Calculated properties

Task: estimate the r²SCAN+rVV10 result for the reaction Si-O + H2 → Si-H + H-O of one molecule with one Si-O bond in non-crystalline SiOₓ of composition x = 1.75 (Si40O70 cell) (attack on Si bonded to 3 O and 1 Si, at one 1.65 Å bond chosen for a low-energy TS, the leaving O linking 2 Si at 135°) (remark: not checked against measurements; the glass is a bond-switching model).
Answer: relative energy ΔE of the reactant complex (free gas + empty glass = 0) -0.12 eV